{"formula": "SiO2 layer on Si(001) (model no. 4)", "case": "Si dangling bond (backed by three Si, a model of the Pb1 centre) near the interface, 0.8 angstroms inside the silicon from interface 2", "xc": "DFT-HSE06", "remark": "one site in one model; this method failed its lab check", "optical (vertical) transition level ε_opt(0→-1) above the valence band edge of Si [eV]": 1.33, "E_relax after vertical transition (0 → -1) [eV]": 0.30, "optical (vertical) transition level ε_opt(-1→0) above the valence band edge of Si [eV]": 0.59, "E_relax after vertical transition (-1 → 0) [eV]": 0.44, "configuration coordinate displacement ΔQ for the 0/-1 transition [amu^½ Å]": 3.1}